Calculated properties

## monoclinic C10H18CoN2O8 (P21/c, no. 14)
r²SCAN+rVV10 shifted to the HSE06 gap results
onset of direct absorption at 1 per μm: 4.33 eV
calculated onset above band gap: 0.33 eV
onset of direct absorption at 10 per μm: 5.28 eV
direct absorption at 589 nm: 0.00 per μm
efficiency of an ideal solar cell 0.5 μm thick by direct absorption: 0.0 %

## monoclinic C6H20Cl4N4 (C2/m, no. 12)
r²SCAN+rVV10 shifted to the HSE06 gap results
onset of direct absorption at 1 per μm: 5.35 eV
calculated onset above band gap: 0.16 eV
onset of direct absorption at 10 per μm: 5.41 eV
direct absorption at 589 nm: 0.00 per μm
efficiency of an ideal solar cell 0.5 μm thick by direct absorption: 0.0 %